clean C54 TiSi2(001) surface, surface Ti atom (bonded to 2 H and 7 Si; level with the adsorbate-free surface's top heavy atom) beside intact adsorbed trisilylamine, θ = 0.64 nm⁻²
functional: r²SCAN+rVV10
remark: the thin slab distorts; the surface is metastable, as it has a lower form; at best metastable, as a reacted form is lower; a bond of the surface opens
shortest Ti-H bond distance: 1.89 Å
d_max(Ti–H): 2.01 Å
shortest Ti-Si bond distance: 2.58 Å
d_max(Ti–Si): 2.88 Å